1. hexagonal AlPd6Sn2 (P-62m): SevenNet-0 (machine-learned potential) (remark: doubtful: it relaxed to a cell whose proportions differ from the given one's by over 8%) shear modulus (Hill average) 24.62 GPa, Young's modulus (Hill average) 69.71 GPa, elastic constant C11 189.4 GPa, elastic constant C12 137.0 GPa, elastic constant C13 126.2 GPa, elastic constant C33 134.6 GPa
2. hexagonal Al3CoTa2 (P6_3/mmc): PET-OMat-S (machine-learned potential) shear modulus (Hill average) 109.6 GPa, Young's modulus (Hill average) 268.7 GPa, elastic constant C11 295.3 GPa, elastic constant C12 77.90 GPa, elastic constant C13 105.7 GPa, elastic constant C33 305.0 GPa
3. Cs2KNa3I6 (Cm): MACE-MPA-0 (machine-learned potential) shear modulus (Hill average) 5.38 GPa, Young's modulus (Hill average) 13.92 GPa, highest zone-centre vibration of the computed cell 143.9 cm⁻¹, energy of mixing from CsK2I3 and CsNa2I3 in the P-3m1 structure 5.260 meV/atom, Poisson's ratio (Hill average) 0.293, longitudinal speed of sound in a polycrystal 2.272 km/s
4. CaYCuTe3 (P21/m): DFT-PBEsol shear modulus (Hill average) 16.65 GPa, Young's modulus (Hill average) 43.94 GPa, Poisson's ratio (Hill average) 0.320, longitudinal speed of sound in a polycrystal 3.331 km/s, transverse speed of sound in a polycrystal 1.715 km/s